DFT results

According to DFT-r2SCAN, an O atom (bonded to 2 In and 2 Zn at 1.98 to 2.23 Å) in amorphous indium-zinc oxide (1:2 In:Zn) (quenched structure 4, no defects) (remark: such values missed their lab check; a learned potential made the glass; the sign means little, as η is near 1) has a ¹⁷O C_Q of 2.35 MHz and an EFG asymmetry parameter η of 0.94.

At the HSE06 on r2SCAN geometries level, an O atom (bonded to 2 In and 2 Zn; 3.81 Å from the defect) at an O vacancy with one H 2.1 Å away (charge -1; as H on metal; the missing O was bonded to 2 In and 2 Zn; the metals nearest to the vacant site are Zn at 1.7 Å, In at 2.0 Å, Zn at 2.3 Å, In at 2.6 Å and Zn at 2.6 Å) in amorphous indium-zinc oxide (1:3 In:Zn) (remark: such values missed their lab check; a learned potential made the glass; it may ionize in a larger cell; metals trap two of the electrons, and in HSE06 such forms are almost never as stable as charge +1) shows a ¹⁷O C_Q of 2.19 MHz.

At the HSE06 on r2SCAN geometries level, an O atom (neighbours Ga at 1.84 Å (which has 4 O), Zn at 2.04 Å (5 O), In at 2.15 Å (5 O), In at 2.50 Å (5 O); 2.38 Å from the defect) at an O vacancy with one H 4.3 Å away (charge +1; as H on metal; the missing O was bonded to 3 Ga and 1 Zn; the metals nearest to the vacant site are Ga at 2.1 Å, Zn at 2.2 Å, Ga at 2.4 Å, Ga at 2.5 Å and Ga at 3.1 Å) in amorphous InGaZnO₄ with a low mass density of 5.53 g cm⁻³ (remark: such values missed their lab check; a learned potential made the glass; the structure isn't a minimum in HSE06) shows a ¹⁷O C_Q of 3.76 MHz and an EFG asymmetry parameter η of 0.70.

At the DFT-r2SCAN level, an O atom (bonded to 4 In; 3.57 Å from the defect) at an O vacancy holding one H (charge +1; as H on metal; the missing O was bonded to 4 In; nearest metals In at 2.0 Å, In at 2.3 Å, In at 2.4 Å, In at 2.8 Å and In at 4.0 Å) in amorphous In₂O₃ (remark: such values missed their lab check; a learned potential made the glass) shows a ¹⁷O C_Q of -2.68 MHz and an EFG asymmetry parameter η of 0.25.

According to HSE06 on r2SCAN geometries, an O atom (bonded to 1 In and 2 Ga; 3.92 Å from the defect) at an O vacancy (charge 0; the missing O was bonded to 3 Ga; nearest metals Ga at 1.5 Å, Ga at 1.5 Å, Ga at 3.4 Å, Ga at 3.7 Å and Ga at 3.7 Å) in amorphous indium-gallium oxide (1:5 In:Ga) (remark: such values missed their lab check; a learned potential made the glass; includes a lasting rearrangement of the glass) has a ¹⁷O C_Q of 5.59 MHz.

According to DFT-r2SCAN, an O atom (bonded to 3 In and 1 Ga at 1.87 to 2.30 Å) in non-crystalline In–Ga–Zn oxide with [In]:[Ga]:[Zn] = 3:2:1 (quenched structure 4, no defects) (remark: such values missed their lab check; a learned potential made the glass) has a ¹⁷O C_Q of 2.64 MHz and an EFG asymmetry parameter η of 0.34.

At the HSE06 on r2SCAN geometries level, an O atom (bonded to 4 In; 3.38 Å from the defect) (the higher in coupling of 2 such) at interstitial H (charge +1; as a hydroxyl; nearest metals Zn at 2.4 Å, In at 2.6 Å, In at 2.7 Å, In at 3.0 Å and In at 3.1 Å) in amorphous indium-zinc oxide (5:1 In:Zn) (remark: such values missed their lab check; a learned potential made the glass; the sign means little, as η is near 1) shows a ¹⁷O C_Q of 1.86 MHz.

According to DFT-r2SCAN, an O atom (bonded to 1 In and 2 Ga at 1.83 to 2.12 Å) in amorphous In-Ga oxide (In:Ga = 1:2) (defect-free, quenched sample 5) (remark: such values missed their lab check; a learned potential made the glass) has a ¹⁷O C_Q of 4.33 MHz and an EFG asymmetry parameter η of 0.44.

According to HSE06 on r2SCAN geometries, an O atom (bonded to 1 In, 1 Ga and 2 Zn; 3.94 Å from the defect) at an O vacancy holding one H (charge +1; as H on metal; the missing O was bonded to 1 In and 2 Zn; nearest metals Zn at 1.9 Å, Zn at 1.9 Å, In at 2.8 Å, Ga at 3.2 Å and Ga at 3.4 Å) in non-crystalline In–Ga–Zn oxide with [In]:[Ga]:[Zn] = 1:1:2 (remark: such values missed their lab check; a learned potential made the glass) has a ¹⁷O C_Q of -3.14 MHz.

At the HSE06 on r2SCAN geometries level, an O atom (bonded to 1 In, 1 Ga and 2 Zn; 2.64 Å from the defect) at an O vacancy holding one H (charge -1; as H on metal; the missing O was bonded to 2 In and 1 Ga; nearest metals In at 1.9 Å, Ga at 1.9 Å, In at 2.4 Å, Zn at 2.6 Å and Zn at 3.3 Å) in amorphous In-Ga-Zn oxide (In:Ga:Zn = 2:1:3) (remark: such values missed their lab check; a learned potential made the glass; it may ionize in a larger cell; metals trap two of the electrons, and in HSE06 such forms are almost never as stable as charge +1; the sign means little, as η is near 1) shows a ¹⁷O C_Q of -3.89 MHz.

According to DFT-r2SCAN, an O atom (bonded to 1 In and 2 Ga at 1.85 to 2.27 Å) in non-crystalline In–Ga–Zn oxide with [In]:[Ga]:[Zn] = 2:3:1 (quenched structure 3, no defects) (remark: such values missed their lab check; a learned potential made the glass) has a ¹⁷O C_Q of 5.47 MHz and an EFG asymmetry parameter η of 0.39.

At the DFT-r2SCAN level, an O atom (bonded to 1 Ga and 3 Zn at 1.85 to 2.32 Å) in amorphous Ga-Zn oxide (Ga:Zn = 1:2) (defect-free, quenched sample 3) (remark: such values missed their lab check; a learned potential made the glass) shows a ¹⁷O C_Q of -3.41 MHz and an EFG asymmetry parameter η of 0.71.

According to DFT-r2SCAN, an O atom (bonded to 4 Zn; 3.45 Å from the defect) at an O vacancy (charge +2; the missing O was bonded to 1 In and 3 Zn; nearest metals Zn at 2.0 Å, Zn at 2.2 Å, Zn at 2.5 Å, In at 2.6 Å and In at 3.3 Å) in amorphous indium-zinc oxide (1:5 In:Zn) (remark: such values missed their lab check; a learned potential made the glass) has a ¹⁷O C_Q of -1.31 MHz and an EFG asymmetry parameter η of 0.76.

At the DFT-r2SCAN level, an O atom (bonded to 2 Ga and 1 Zn; 2.96 Å from the defect) at an O vacancy holding two H (charge +2; as one H on metal and a hydroxyl; the missing O was bonded to 2 Ga and 2 Zn; nearest metals Ga at 1.9 Å, Zn at 1.9 Å, Ga at 2.4 Å, Zn at 2.5 Å and Zn at 3.3 Å) in amorphous gallium-zinc oxide (2:1 Ga:Zn) (remark: such values missed their lab check; a learned potential made the glass) shows a ¹⁷O C_Q of -5.28 MHz and an EFG asymmetry parameter η of 0.86.

According to DFT-r2SCAN, an O atom (bonded to 2 In and 2 Zn; 3.33 Å from the defect) at an O vacancy (charge 0; the missing O was bonded to 4 Zn; nearest metals Zn at 1.6 Å, Zn at 1.6 Å, Zn at 1.7 Å, Zn at 2.1 Å and Ga at 3.5 Å) in non-crystalline In–Ga–Zn oxide with [In]:[Ga]:[Zn] = 5:1:6 (remark: such values missed their lab check; a learned potential made the glass) has a ¹⁷O C_Q of -1.96 MHz and an EFG asymmetry parameter η of 0.44.

At the HSE06 on r2SCAN geometries level, an O atom (bonded to 1 Ga and 2 Zn; 2.96 Å from the defect) at an O vacancy with one H 3.4 Å away (charge -1; as H on metal; the missing O was bonded to 1 Ga and 2 Zn; the metals nearest to the vacant site are Zn at 1.6 Å, Zn at 1.7 Å, Zn at 2.1 Å, Zn at 2.2 Å and Zn at 3.3 Å) in non-crystalline In–Ga–Zn oxide with [In]:[Ga]:[Zn] = 1:1:4 (remark: such values missed their lab check; a learned potential made the glass; it may ionize in a larger cell; metals trap two of the electrons, and in HSE06 such forms are almost never as stable as charge +1; includes a lasting rearrangement of the glass) shows a ¹⁷O C_Q of 4.70 MHz.

According to HSE06 on r2SCAN geometries, an O atom (bonded to 3 In and 1 Zn; 2.59 Å from the defect) at an O vacancy (charge 0; the missing O was bonded to 4 In; nearest metals In at 1.5 Å, In at 1.9 Å, In at 2.4 Å, In at 2.6 Å and In at 3.7 Å) in amorphous In-Ga-Zn oxide (In:Ga:Zn = 10:1:1) (remark: such values missed their lab check; a learned potential made the glass; includes a lasting rearrangement of the glass) has a ¹⁷O C_Q of -2.76 MHz.

At the LAK on r2SCAN geometries level, an O atom (bonded to 3 In; to 4 In without the defect; 2.44 Å from the defect) at an O vacancy (charge 0; the missing O was bonded to 3 In; nearest metals In at 1.6 Å, In at 1.8 Å, In at 2.3 Å, Ga at 3.6 Å and In at 3.8 Å) in amorphous indium-gallium oxide (3:1 In:Ga) (remark: such values missed their lab check; a learned potential made the glass) shows a ¹⁷O C_Q of 4.21 MHz.

According to HSE06 on r2SCAN geometries, an O atom (bonded to 3 Ga and 1 Zn; 3.13 Å from the defect) at an O vacancy (charge 0; the missing O was bonded to 1 In, 2 Ga and 1 Zn; nearest metals Ga at 1.5 Å, Zn at 1.7 Å, Ga at 2.3 Å, In at 2.3 Å and Ga at 3.5 Å) in non-crystalline In–Ga–Zn oxide with [In]:[Ga]:[Zn] = 1:4:1 (remark: such values missed their lab check; a learned potential made the glass; the sign means little, as η is near 1) has a ¹⁷O C_Q of 3.22 MHz.

According to LAK on r2SCAN geometries, an O atom (bonded to 4 In; 3.58 Å from the defect) at interstitial H (charge -1; as H on metal; nearest metals In at 1.8 Å, In at 2.0 Å, Ga at 3.2 Å, Zn at 3.3 Å and Ga at 3.5 Å) in non-crystalline In–Ga–Zn oxide with [In]:[Ga]:[Zn] = 3:1:1 (remark: such values missed their lab check; a learned potential made the glass; usually not the lowest form at this charge) has a ¹⁷O C_Q of 2.25 MHz.

At the HSE06 on r2SCAN geometries level, an O atom (bonded to 2 In and 1 Zn at 1.97 to 2.13 Å) in non-crystalline In–Ga–Zn oxide with [In]:[Ga]:[Zn] = 4:1:1 (quenched structure 7, no defects) (remark: such values missed their lab check; a learned potential made the glass) shows a ¹⁷O C_Q of 5.65 MHz.

According to HSE06 on r2SCAN geometries, an O atom (of a hydroxyl; neighbours Ga at 1.85 Å (which has 4 O), Zn at 2.13 Å (5 O); H at 0.981 Å; 0.98 Å from the defect) at interstitial H (charge -1; as a hydroxyl; nearest metals Ga at 2.3 Å, Ga at 2.5 Å, Ga at 2.6 Å, Zn at 2.7 Å and Ga at 2.9 Å) in amorphous gallium-zinc oxide (5:1 Ga:Zn) (remark: such values missed their lab check; a learned potential made the glass; metals trap two of the electrons) has a ¹⁷O C_Q of 6.56 MHz and an EFG asymmetry parameter η of 0.40.

According to DFT-r2SCAN, an O atom (bonded to 1 In and 3 Zn; 3.19 Å from the defect) at an O vacancy (charge 0; the missing O was bonded to 1 In and 2 Zn; nearest metals Zn at 1.4 Å, Zn at 1.7 Å, In at 1.9 Å, Zn at 3.4 Å and Zn at 3.5 Å) in amorphous indium-zinc oxide (1:1 In:Zn) (remark: such values missed their lab check; a learned potential made the glass) has a ¹⁷O C_Q of -2.75 MHz and an EFG asymmetry parameter η of 0.61.

According to DFT-r2SCAN, an O atom (bonded to 2 In and 1 Ga; to 2 In and 2 Ga without the defect; 3.24 Å from the defect) at an O vacancy (charge 0; the missing O was bonded to 1 In and 2 Ga; nearest metals In at 1.8 Å, Ga at 1.8 Å, Ga at 2.7 Å, Ga at 3.0 Å and In at 3.6 Å) in amorphous indium-gallium oxide (2:1 In:Ga) (remark: such values missed their lab check; a learned potential made the glass; the structure isn't a minimum in HSE06; it may ionize in a larger cell) has a ¹⁷O C_Q of 3.85 MHz and an EFG asymmetry parameter η of 0.76.